Calculated properties

- tetragonal (P4mm) PbZr0.5Ti0.5O3(001) sandwiched between short-circuited Pt(001) electrodes, 16 cation planes thick, ending in (Zr,Ti)O2 below and PbO above, ordered alloy, fcc Pt strained to fit the film, abrupt single-domain model, at the bottom electrode: PBEsol with a finer k-mesh on r2SCAN+rVV10 geometries (remark: the same calculation in r2SCAN+rVV10 missed its lab check; includes any change in the interface's bonding) electron barrier with polarization pointing away from the electrode minus that with it pointing toward the electrode 0.56 eV
- amorphous In3GaZn2O8 capped with amorphous Al2O3, Ga atom (bonded to 4 O at 1.81 to 1.87 Å; 3.4 Å from the defect's centre; 0.2 Å into the amorphous In3GaZn2O8 from the interface) at an O vacancy with added NH (charge +3; spin moment 1 μB; 1.0 Å into the amorphous In3GaZn2O8 from the interface) in a stack: PBEsol ΔSCF on HSE06 geometries (remark: atoms' shifts narrowly missed their lab check; one small model of the interface; includes a wider rearrangement of the stack; atoms move off their sites) Ga 2p core-level shift in the initial-state approximation, with respect to the same atom in the absence of the defect 0.59 eV, Ga 2p ΔBE, final-state part (with defect minus without, same atom) -0.01 eV
- aqueous Si-O hydrolysis of the Si(OH)2-O bond in the ring cluster Si(OH)2O(SiH2O)3 (model of SiO2), NH3-assisted, 3 further explicit waters, etchant at 1 mol/L, associative path: B3LYP-D4/C-PCM (remark: this method missed its lab check) increase in Gibbs energy at 25 °C across the pair of points setting the barrier in ωB97M-V 65.2 kJ/mol
- zircon (ZrSiO4), lanthanum replacing zirconium, charge 0, spin 1/2, about C1 symmetry, nucleus: O with 1 Si at 1.66 Å and 2 Zr at 2.21 to 2.30 Å, 2.27 Å from the atom with the most spin: DD-PBE0 on HSE06 geometries (remark: the defect's images may have set the spin's place) isotropic part of the ¹⁷O hyperfine tensor -52.9 MHz, anisotropic ¹⁷O hyperfine coupling constant b (A∥ = a + 2b) -56.4 MHz, Voronoi spin population of the atom 0.338 electrons
- O-deficient orthorhombic Pca2_1 HfO2 with uncompensated vacancies on 1.56% of the O sites, (001) film at 0% biaxial strain, Hf32O63 cell, lowest unconstrained path found for polarization reversal in 32 formula units: HSE06 on r2SCAN+rVV10 geometries theoretical energy band gap (at the transition state) 2.94 eV
- bare Cu(100), ordered monolayer of the alkyne C8H6 (R-C≡CH → RCC* + ½ H2, R = phenyl), 3.94 molecules per nm², 2 per cell: rev-vdW-DF2 (remark: this kind of calculation missed its lab check; such tilts were far too large) average tail tilt angle from the surface normal 30.5 degrees
- Ge-doped InAlP2 (P-4m2, 1.4×10²¹ cm⁻³, 12.5% of In sites substituted), ordered alloy, periodic array of neutral dopants, at the undoped r2SCAN lattice, no spin-orbit coupling: HSE06 on r2SCAN geometries (remark: not checked against measurements; a negative gap means that bands overlap) theoretical energy gap between the highest occupied and lowest unoccupied bands of the doped cell on the k-point mesh -0.012 eV
- the aqueous cleavage of the Si-O bond of Si(OH)3-OH by water (helped by acetic acid), 3 further explicit waters, etchant at 1 mol/L, associative path: ωB97M-V/C-PCM//B3LYP-D4 (remark: this method missed its lab check) Gibbs free energy barrier at 25 °C (largest rise from the reactants or any preceding minimum) 75.0 kJ/mol, log10(k_Eyring/s⁻¹) per bond at 25 °C with 1 mol/L etchant -0.3
- Al-doped polar orthorhombic HfO2 (Pca2₁) with Al on 12.5% of cation sites and charge-compensating vacancies on 3.12% of O sites, clamped to the polar phase's (001) plane at -2% biaxial strain, in its own lowest orientation, one quasi-random Hf28Al4O62 cell: r2SCAN+rVV10 average Bader charge per Al atom 2.59 e, average Bader charge per Hf atom 2.72 e, average Bader charge per O atom -1.40 e
- wet H3PO4 etch of the Si-O bond in Si(CH2CH2CF3)(CH3)2-OSiH3, a cluster representing a silylated oxide or low-k film, 3 further explicit waters, etchant at 1 mol/L, direct path with no adduct: PBE0-D3(BJ)/SMD//B3LYP-D4 (remark: this method missed its lab check) Gibbs free energy barrier at 25 °C (largest rise from the reactants or any preceding minimum) 105.8 kJ/mol, log10(k_Eyring/s⁻¹) per bond at 25 °C with 1 mol/L etchant -5.7
- baddeleyite-type HfO2, complex of sulfur replacing oxygen and calcium replacing hafnium, charge +4, at a 3-fold site of O, C1 symmetry, local vibrational mode: the 3rd highest of 3: RPBE at r2SCAN's lattice (remark: its lab check passed, but had no case like this; the structure may be metastable in r2SCAN; may lie within the host's longitudinal optical band) harm. freq. 798 cm^-1
- AlN(0001), with NH2 on three in four of the top Al atoms and NH3 on the rest, one impact of a neutral 50 eV Ar atom, incident along the normal, on a line that passes 0.88 Å from H 0.5 Å above the top and 0.77 Å from H 0.3 Å above the top, slab at 0 K, at the moment of the greatest force on the projectile: r2SCAN+rVV10 on r2SCAN geometries (remark: not checked against measurements; one trajectory, not a mean) potential energy U, with U = 0 for the slab at rest and the projectile infinitely far away 13.49 eV
- H_i at the SiO2/Al0.25Ga0.75N interface for both polarities of Al0.25Ga0.75N, 2.6 Å into the Al0.25Ga0.75N from interface 2, the N face, (000-1), of Al0.25Ga0.75N against SiO2, bonded to 1 N at charge +1, bonded to 3 Al at charge -1: hybrid DFT (HSE06) (remark: one site in one model; its depth differs with its charge; this method missed its lab check; includes rebonding) total mass-weighted displacement, +1/-1 9.5 amu^½ Å
- MgO in Fm-3m, cubic, complex of nitrogen replacing oxygen and gallium replacing magnesium, charge -1, spin 1/2, about C4v symmetry, nucleus: O with 5 Mg at 1.97 to 2.08 Å, 2.49 Å from the atom with the most spin: PBEsol on HSE06 geometries (remark: this charge is never the stable one) isotropic part of the ¹⁷O hyperfine tensor -130 MHz, anisotropic ¹⁷O hyperfine coupling constant b (A∥ = a + 2b) -11.6 MHz, ¹⁷O quadrupole coupling constant 0.05 MHz, Voronoi spin population of the atom 0.094 electrons
- scandium-doped Hf0.5Zr0.5O2, antipolar orthorhombic phase (Pbca), 12.5% of cation sites doped, 3.12% of oxygen sites vacant as compensation, clamped to the polar phase's (001) plane at 0% biaxial strain, in its own lowest orientation, one quasi-random Hf14Zr14Sc4O62 cell: DFT (LDA) (remark: not checked against measurements) shortest axis of the pseudocubic unit cell 5.006 Å, intermediate edge length of the pseudocubic cell 5.034 Å, longest edge of the pseudocubic cell 5.142 Å
- gaseous SnCl2(NMe2)2, name: dichlorobis(dimethylamido)tin: binary-encounter-Bethe (BEB) theory on G0W0 levels//ωB97X-D3(BJ) (remark: this method missed its lab check) total electron ionization (EI) cross-section maximum 27.3 Å²
- zinc-blende GaP in F-43m, Ta on Ga's site, net spin 0 μB at charge +2 and 1 μB at charge +1: DD-r2SCAN (remark: such barriers missed their lab check, and real ones can be far lower) classical hole capture barrier at charge +1 from the configuration coordinate diagram 0.07 eV, nonradiative hole capture barrier in the Marcus approximation, charge state +1 before capture 0.07 eV
- In-Ga-Zn oxide (amorphous, 2:1:1 metal atomic ratio), O atom (neighbours Ga at 1.82 Å (which has 4 O), Zn at 1.99 Å (4 O), In at 2.09 Å (5 O); 2.85 Å from the defect) at an O vacancy (charge +2; the missing O was bonded to 2 In and 1 Ga; nearest metals In at 2.2 Å, Ga at 2.9 Å, Zn at 3.2 Å, In at 3.4 Å and Ga at 3.8 Å), 1 eV broadening, energy scale calibrated to ZnO's measured peak: r2SCAN with half a core hole (remark: not checked against measurements; a learned potential made the glass) maximum cross-section σ_max of the 1st of 3 O K-edge absorption peaks 1.14 Mb, O K-edge absorption cross section at the 2nd of 3 peaks 1.10 Mb, absolute height of the 3rd of 3 oxygen K-edge absorption peaks 0.58 Mb
- gaseous dimethyl disulfide (Me2S2), S atom (bonded to C and S; one of 2 alike), isolated molecule: CCSD(T) with a fixed core hole on r2SCAN+rVV10 geometries S 2p3/2 CLS relative to S coordinated to 2 H in an isolated H2S molecule -0.90 eV
- gas-phase protolysis Si(CH3)2(N(CH3)2)(OH) + H2O → Si(CH3)(N(CH3)2)(OH)2 + CH4: ωB97X-D3(BJ) activation entropy ΔS‡ at 298 K and 1 bar for the singlet pathway from isolated reactants -179.0 J/(mol K), change in zero-point energy on going from the free reactants to the singlet transition state 2.9 kJ/mol
- wurtzite ZnO in P63mc, hexagonal, lead replacing zinc, neutral, 1e20 defects/cm³: HSE06 (partly with r2SCAN force constants) + T-matrix and Boltzmann transport (remark: the same calculation in r2SCAN missed its lab check; the longest shear waves are probably too slow) average phonon-defect scattering rate at 0.5 THz due to force-constant changes only 0.10 ns⁻¹, average phonon-defect scattering rate at 1 THz due to force-constant changes only 1.9 ns⁻¹
- dissociation of aqueous [Zr(C3H3O4)(OH)(H2O)4]²⁺ into [Zr(C3H2O4)(OH)(H2O)4]⁺ and H⁺, ligand, in any protonation state: malonate: DLPNO-CCSD(T)/CBS//B3LYP-D4 plus ωB97M-V/SMD solvation with no outer waters and a literature proton hydration energy (remark: the same calculation in ωB97M-V/SMD missed its lab check; the method's mean absolute error on like measurements is 4.4 log units) −log K_a at 25 °C -5.0
- SiO2 in P42/mnm, cleavage on the (100) plane, rutile-type structure, cut between atomic planes 0.47 Å apart, with O outermost on both sides: PBEsol on rescaled r2SCAN geometries (remark: not checked against measurements) relaxed W_sep (1×1 cell, total for the two surfaces) 2.61 J/m^2, sum of the unrelaxed surface energies of the two cleavage faces (γ_1 + γ_2) 4.53 J/m^2, maximum traction under rigid separation (estimated at the r2SCAN peak-traction opening) 41.1 GPa
- 2H-WS2 in P63/mmc, C on S's site next to Mo on W's site, 2H polytype, at the measured lattice, charge 0, atom: W with 1 C at 2.02 Å and 5 S at 2.41 to 2.43 Å, 2.0 Å from the defect: r2SCAN ΔSCF (remark: such values missed their lab check, which had only other elements) W 4f core-level shift relative to the perfect crystal -0.19 eV, initial-state W 4f binding-energy shift with respect to the pristine crystal -0.21 eV, final-state contribution to the W 4f core-level shift relative to the perfect crystal 0.02 eV